The reaction N-H* + SiH3Cl → N-SiH3* + HCl on NH$_2$/OH/NH-terminated amorphous Si$_2$N$_2$O (1.7, 3.4 and 3.4 groups/nm², respectively) (1.18 nm² supercell) was studied in rev-vdW-DF2//r2SCAN+rVV10 (remark: not checked against measurements; its edge-sharing tetrahedra may be unusually reactive; one patch of a glass that a learned potential made; the adsorbed by-product has given its proton to another atom; the slab has a lower form), where its ΔE$_{rxn}$ (separated reactants → adsorbed products) equals -0.52 eV and its energy required to desorb the gaseous product equals 0.92 eV. Within harmonic transition-state theory on RPBE//rev-vdW-DF2, hydrogen loss from adsorbed CH$_3$CH$_2$CH (CH$_3$CH$_2$CH* → CH$_3$CH$_2$C* + H*) on the Ni/Si-terminated NiSi(010) slab with bulk axes b < a < c is found to have a log10 of the rate constant of the forward reaction in s⁻¹ at 200 °C of 4.7, a log10 of the rate constant of the forward reaction in s⁻¹ at 300 °C of 6.2, a log10 of the rate constant of the forward reaction in s⁻¹ at 400 °C of 7.2 and a common logarithm of the rate constant of the back reaction in s⁻¹ per site, at 300 °C and unit coverages of 7.7. The reaction CoCp2 → Co(C5H5)* + C5H5* (CoCp2 = bis(cyclopentadienyl)cobalt) on bare Co(0001) surface (0.84 nm² supercell) was studied in r2SCAN+rVV10 (remark: this method missed its lab check on barriers; from a constrained structure, not a true saddle), where its E$_{TS}$ relative to the separated reactants equals -1.18 eV. Within r2SCAN with a full core hole, an O atom (of a hydroxyl; neighbours Ga at 1.88 Å (which has 4 O), Zn at 1.93 Å (4 O); H at 1.005 Å; 1.0 Å from the defect) at interstitial H (charge +1; as a hydroxyl; nearest metals Ga at 2.5 Å, Zn at 2.5 Å, Zn at 2.9 Å, In at 3.1 Å and In at 3.4 Å) in reduced-density amorphous InGaZnO$_4$ (ρ = 5.24 g cm⁻³) (remark: such values missed their lab check; a learned potential made the glass) is found to have a defect-induced shift of the same atom's O K-edge onset of 1.84 eV and a shift in the center of gravity of the O K-edge absorption relative to the same atom without the defect of 0.94 eV. the gas-phase reaction As(OEt)3 → As(OEt)2 + OEt was studied in r2SCAN-D4//PBE0-D3(BJ) (remark: not checked against measurements), where its bond dissociation energy at 298 K (as an enthalpy) equals 302.7 kJ mol⁻¹. Within HSE06 on r2SCAN geometries, an O atom (bonded to 4 In; 2.70 Å from the defect) at interstitial H (charge -1; as H on metal; nearest metals In at 1.8 Å, In at 2.1 Å, Zn at 2.3 Å, In at 3.2 Å and In at 3.3 Å) in amorphous In-Ga-Zn oxide (In:Ga:Zn = 5:1:3) (remark: such values missed their lab check; a learned potential made the glass; usually not the lowest form at this charge; includes a lasting rearrangement of the glass) is found to have a ¹⁷O C_Q of 3.30 MHz. an isolated Zn atom adsorbed on the bare Ta termination of θ-TaN(0001) was studied in rev-vdW-DF2 (remark: the same calculation in r2SCAN+rVV10 missed its lab check on barriers), where its hopping diffusion barrier E$_{hop}$ along the lowest-barrier direction equals 0.227 eV. Within LAK on r2SCAN geometries, an O atom (bonded to 3 In and 1 Zn; 3.40 Å from the defect) at interstitial H (charge +1; as a hydroxyl; nearest metals In at 2.6 Å, In at 2.7 Å, In at 2.8 Å, Ga at 2.8 Å and In at 2.9 Å) in amorphous In-Ga-Zn-O (In:Ga:Zn = 3:1:2) (remark: such values missed their lab check; a learned potential made the glass) is found to have a ¹⁷O C_Q of 1.84 MHz. C$_2$H$_6$/TiN(100) with mixed N/Ti termination was studied in r2SCAN+rVV10//rev-vdW-DF2 (remark: the same calculation in rev-vdW-DF2 missed its lab check on binding energies), where its Gibbs adsorption energy within the harmonic approximation at 200 °C and 10 Pa equals 0.67 eV, its Gibbs adsorption energy within the harmonic approximation at 300 °C and 10 Pa equals 0.86 eV and its Gibbs adsorption energy within the harmonic approximation at 400 °C and 10 Pa equals 1.05 eV. Within RPBE//rev-vdW-DF2, the reaction Rh(acac)(cod)* → Rh(CH3C(O)CHC(CH2)O)(cod)* + H* on Rh(111) precovered with 5.1 H per nm² (1.57 nm² cell, acac: acetylacetonate, cod: 1,5-cyclooctadiene) is found to have an E$_{TS}$(covered) − E$_{TS}$(clean), both relative to the gas phase of 0.17 eV. A Zn atom (bonded to 4 O; 2.66 Å from the defect) at interstitial H (charge +1; as a hydroxyl; nearest metals Zn at 2.3 Å, Zn at 2.4 Å, Zn at 2.5 Å, Zn at 2.6 Å and Zn at 2.7 Å) in a-InZnO (In:Zn = 1:3) was studied in HSE06 on r2SCAN geometries (remark: such values missed their lab check; a learned potential made the glass), where its ⁶⁷Zn NMR quadrupolar coupling parameter C_Q equals 20.8 MHz. An O atom (bonded to 2 In and 2 Zn at 1.99 to 2.24 Å) in amorphous In-Zn oxide (In:Zn = 1:2) (defect-free, quenched sample 2) was studied in r2SCAN with semicore states (remark: such values missed their lab check; a learned potential made the glass), where its ¹⁷O C_Q equals 2.43 MHz.